DFT results

We ran ωB97M-V//ωB97X-D3(BJ) on the gas-phase EI fragmentation e⁻ + SiF3{N(SiMe3)2} → SiF3⁺ + •N(SiMe3)2 + 2 e⁻ (hmds: bis(trimethylsilyl)amido) (remark: not checked against measurements) and found that its 0 K thermochemical threshold energy is 14.45 eV.
We ran r²SCAN-D4//ωB97X-D3(BJ) on the gas-phase dissociative electron attachment e⁻ + V(NtBu)Cl3 → V(NtBu)Cl2 + Cl⁻ (remark: not checked against measurements; the double hybrid and the other functionals disagree) and found that its 0 K thermochemical threshold energy is 0.25 eV.